Computed values

Q: What does r²SCAN+rVV10 give for anatase TiO2 co-doped with 1 Mg on Ti and 2 F on O sites per 8 formula units (lowest arrangement found, stress-free, space group Cm) (remark: not checked against measurements)?
A: The mean bond length of Ti is 1.934 Å, the effective coordination number of Ti is 5.7, the mean bond length of Mg is 2.005 Å and the effective coordination number of Mg is 5.8.

Q: What does rev-vdW-DF2//r²SCAN+rVV10 give for an inhibitor layer of 1-hexyne (bound by BuCCH → C6H9* + ½ H2) on bare W(110) surface (1.48 nm² cell) (remark: r2SCAN+rVV10 missed its lab check on layers' densities and losses)?
A: The reaction energy per added molecule (from 4 to 4.7 per nm²) is -3.20 eV.

Task: estimate the r²SCAN+rVV10//rev-vdW-DF2 result for NH adlayer/TiSi(210) (Si-terminated, b < c < a) (0.97 nm² cell) (remark: not checked against measurements).
Answer: mean formation energy per adsorbate (12.3 per nm², against NH3(g) and H2(g)) -0.43 eV

Task: estimate the RPBE//rev-vdW-DF2 result for the reaction Ru(PF3)* → Ru* + PF3* on Ru/Si-terminated CsCl-type RuSi(110) (remark: the saddle has no imaginary mode on a rigid slab; the surface itself rearranges; an earlier saddle may be higher).
Answer: activation barrier from the adsorbed reactant 1.32 eV

Task: estimate the DFT-HSE06 result for cobalt at the hafnium position in HfO4Zr (Pc) (net spin 5 μB at charge 0 and 4 μB at charge -1) (remark: the same atoms are lower as another defect; a real capture probably passes through an excited state; the host also self-traps holes; such barriers missed their lab check, and real ones can be far lower).
Answer: classical capture barrier from the configuration-coordinate curves (hole capture at charge -1) 0.00 eV and Marcus capture barrier (hole capture at charge -1) 0.00 eV

Task: estimate the LAK result for In2LiRu (Fm-3m) (remark: not checked against measurements).
Answer: Fermi surface area summed over both spins 30.9 Å⁻², mean Fermi velocity 7.51 ×10⁵ m/s and density of states at the Fermi level 0.476 states/(eV atom)

Q: What does LAK on r²SCAN geometries give for a Ga atom (neighbours O at 1.84, 1.85 and 1.87 Å; H at 1.69 Å; nearest metal Ga at 2.97 Å; 1.69 Å from the defect) at interstitial H (charge -1; as H on metal; nearest metals Ga at 1.7 Å, Zn at 1.7 Å, Ga at 3.0 Å, In at 3.3 Å and Ga at 3.4 Å) in non-crystalline InGaZnO4 (remark: such values missed their lab check; a learned potential made the glass; the structure isn't a minimum in HSE06; usually not the lowest form at this charge)?
A: The quadrupole coupling C_Q of ⁷¹Ga is 11.3 MHz and the field-gradient asymmetry η is 0.33.

Q: What does harmonic transition-state theory on rev-vdW-DF2 give for the reaction Ru(acac)2(CO)2* → Ru(CH3C(O)CHC(CH2)O)(acac)(CO)2* + H* on Ru(0001) precovered with 7.5 H per nm² (1.59 nm² cell, acac: acetylacetonate) (remark: this method missed its lab check on clean surfaces' barriers; any barrier to entering the layer is left out; may be too fast, as any rise to the separated fragments isn't counted)?
A: The log10 of the reaction probability per collision from the gas (300 °C, if the layer doesn't block it) is 0.0.

Task: estimate the PBE0-D3(BJ)//ωB97X-D3(BJ) result for dissociative electron ionisation of an isolated SiHBrI molecule into SiHI⁺, atomic bromine and 2 outgoing electrons (remark: not checked against measurements).
Answer: thermochemical threshold energy at 0 K 11.47 eV

Q: What does B3LYP-D4/C-PCM with no outer waters give for [NbO(OH)3(H2O)2] dissolved in water (distorted octahedral, singlet)?
A: The bond length from Nb to oxo is 1.738 Å, the shortest bond length from Nb to hydroxide is 1.953 Å, the longest bond length from Nb to hydroxide is 1.981 Å, the shortest bond length from Nb to water is 2.306 Å and the longest bond length from Nb to water is 2.452 Å.

Task: estimate the r²SCAN-D4//ωB97X-D3(BJ) result for the gas-phase dissociative electron attachment e⁻ + Ru(PhEt)(chd) → Ru(chd)⁻ + PhEt (PhEt: ethylbenzene, chd: 1,3-cyclohexadiene) (remark: not checked against measurements).
Answer: thermochemical threshold energy at 0 K 2.72 eV

Q: What does r²SCAN+rVV10 give for bixbyite-type In2O3(111) with 6.8 HCl per nm² adsorbed on the clean surface (1.78 nm² cell) (remark: a rebuilt layer, which a real surface needn't reach; from a provisional projection)?
A: The mean ICOHP of the intact back bonds to O before the modification (lifted surface In bonded to 4 Cl of the added atoms) is -3.94 eV and the mean ICOHP of the intact back bonds to O after the modification (lifted surface In bonded to 4 Cl of the added atoms) is -3.89 eV.

Task: estimate the DFT-HSE06 result for yttrium at the silicon position in α-quartz O2Si (P3_221) (net spin 2 μB at charge +1 and 1 μB at charge 0) (remark: it has rearranged away from the named sites; the same atoms are lower as another defect).
Answer: transition level above valence band (+1/0) 1.04 eV and transition level below conduction band (+1/0) 6.78 eV

Q: What does ωB97M-V//ωB97X-D3(BJ) give for removal of one neutral oxygen atom from gaseous RuO2Br⁻ to leave RuOBr⁻ (remark: not checked against measurements; unsure, as CCSD(T) disagrees)?
A: The dissociation energy at 0 K is 5.57 eV.

Task: estimate the r²SCAN on r²SCAN+rVV10 geometries result for 2H-MoSe2 (P63/mmc) with Br on 6.25% of the Se sites (2.0×10²¹ cm⁻³) (bulk layered crystal, periodic array of neutral dopants, at the undoped r2SCAN+rVV10 lattice, no spin-orbit coupling) (remark: the same calculation in HSE06 missed its lab check).
Answer: optical effective mass along c (undoped host with as many electrons in rigid bands) 0.777 m_e and optical effective mass perpendicular to c (undoped host with as many electrons in rigid bands) 0.782 m_e

Task: estimate the detailed balance with unit sticking on rev-vdW-DF2 result for Al(CH3CH(CH2)CH3)2Cp adsorbed on Al-terminated RuAl(100) (remark: this method missed its lab check on binding energies).
Answer: log10 of the desorption rate constant in s⁻¹ (200 °C) 0.7, log10 of the desorption rate constant in s⁻¹ (300 °C) 4.2 and log10 of the desorption rate constant in s⁻¹ (400 °C) 6.5